crystal, space group, case, method, remark, result
cubic LiTiRuP, "F-43m, no. 216", -, optPBE-vdW, -, minimum optical phonon frequency ω_min at the Γ point (imaginary modes negative) 238.8 1/cm
tetragonal Sc3Y2N5, "I4/mmm, no. 139", -, DFT-PBEsol, doubtful, minimum optical phonon frequency ω_min at the Γ point (imaginary modes negative) -57.12 1/cm
trigonal SnSi3, "P-3m1, no. 164", at p = 3 GPa, DFT-r2SCAN, -, minimum optical phonon frequency ω_min at the Γ point (imaginary modes negative) 48.88 1/cm; mean phonon thermal conductivity κph at a temperature of 300 K 52.20 W/m·K; lattice thermal conductivity κ⊥ (normal to c) at 300 K 60.79 W/m·K; lattice thermal conductivity parallel to c (300 K) 35.00 W/m·K; direction-averaged lattice contribution to the thermal conductivity at 300 K with every element isotopically pure 58.65 W/m·K
KB2SbO6, R-3, -, SevenNet-l3i5 (machine-learned potential), -, minimum optical phonon frequency ω_min at the Γ point (imaginary modes negative) 111.1 1/cm
K2Zn2PAs, P-6m2, -, DFT-PBEsol, -, minimum optical phonon frequency ω_min at the Γ point (imaginary modes negative) 48.45 1/cm; lattice thermal conductivity parallel to c (300 K) 1.044 W/m·K
Sc2MoAl2Ga, C2/m, +5.4% shear strain between [010] and [100], DFT-PBEsol, -, minimum optical phonon frequency ω_min at the Γ point (imaginary modes negative) 121.3 1/cm
tetragonal Ti3BC3, "P4/mmm, no. 123", -, PET-OMAD-S (machine-learned potential), -, minimum optical phonon frequency ω_min at the Γ point (imaginary modes negative) 170.9 1/cm
rhombohedral AgRhTe2, "R-3m, no. 166", -, MACE-MPA-0 (machine-learned potential), -, minimum optical phonon frequency ω_min at the Γ point (imaginary modes negative) 41.65 1/cm